- V9Ir3Si4 in Pmm2: r2SCAN energy of the lowest non-ferromagnetic order relative to the ferromagnetic state -3 meV per magnetic atom